DFT results

HfTa2O4 in I41/amd by HSE => volume 11.0 Å³ per atom
cubic TaAlW₂ in No. 225 by GGA-PBEsol (remark: without LO-TO splitting) => top optical phonon 312 cm⁻¹
rhombohedral NaLi₂MoF₆ in No. 148, +3% uniaxial deformation along [0001] by HSE => calculated band gap 4.44 eV
CaIrN in P42/mmc by GGA-PBEsol => lowest optical phonon at the zone centre (negative if imaginary) 67.80 cm⁻¹
tetragonal MnCrAl in No. 129 by rMS-RPBEl => energy of formation -0.08 eV per atom
tetragonal CaAg₃Si in No. 107 by GGA-PBEsol => resistivity times mean free path, ρλ (along c) 11.46 10⁻¹⁶ Ω m²
rhombohedral ordered Al₀.₂Ga₀.₈As in No. 160 by AK13 => calculated smallest direct gap 1.539 eV [experiment: Al0.2Ga0.8As (alloy, F-43m): band gap = 1.7 eV (film, host layers of quantum well solar cell)]
cubic PtPdSi in No. 216 by DFT-LDA => bulk modulus 219 GPa
orthorhombic La₆Cu₃Ni in No. 38, [010] axis strained by +1%, remaining dimensions unchanged by r²SCAN (remark: doubtful) => density of states within about 0.2 eV of the Fermi level 0.966 states/eV per atom
2H-tin(IV) sulfide in No. 164 by rVV10 => volume 23.6 Å³ per atom
orthorhombic HfSi₂C₃ in No. 25 by GGA-PBEsol => volume 12.0 Å³ per atom
monoclinic ordered ZnS₀.₂₅Se₀.₂₅Te₀.₅ in No. 8, +1.5% uniaxial deformation along [010] by PET-OMat-S (machine-learned potential) (remark: without LO-TO splitting) => top optical phonon 277 cm⁻¹
rhombohedral In₄Al₃Sb₄As₃ in No. 160, same cell size and shape as Ga₄Al₃Sb₄As₃ by HISS+SOC => calculated band gap 0.30 eV
monoclinic YLuTi₂N₂O₄ in No. 5 by r2SCAN+D3(BJ)-ATM => calculated band gap 1.78 eV
Mg2Cd4ZnTe7 in R3m by HSE12s => calculated smallest direct gap 1.883 eV
orthorhombic InAl₂NP₂ in No. 44 by EV93 => mean electronic relative permittivity 7.746, long-wavelength refractive index (mean over directions) 2.783
tetragonal RuGa₂ in No. 139 by PET-OMAD-S (machine-learned potential) => volume 13.8 Å³ per atom
rhombohedral LiYSSe in No. 160 by DFT-LDA => lowest optical phonon at the zone centre (negative if imaginary) 139.4 cm⁻¹, mean electronic relative permittivity 6.973, long-wavelength refractive index (mean over directions) 2.641, birefringence (extraordinary less ordinary index) -0.241
rhombohedral CsScC₂S₆ in No. 148 by WC (remark: doubtful) => hole mass (harmonic mean over directions) 1.134 m_e
orthorhombic Pd₆CuAu₂Zn₃ in No. 65, at 20 GPa by LDA (VWN) => density of states within about 0.4 eV of the Fermi level 0.275 states/eV per atom
monoclinic ordered Mg₀.₂₅Zn₀.₂₅Cd₀.₅Te in No. 8, under biaxial strain of -3% in the (010) plane by DD-r2SCANH => calculated band gap 2.23 eV
rhombohedral Ca₂MgN₆C₆O₆ in No. 148 by HSE => calculated smallest direct gap 5.771 eV
triclinic BaAg₂GeSSe₃ in No. 1 by HSE => calculated band gap 1.22 eV
cubic MgYScAl in No. 216 by HSE => bulk modulus 62 GPa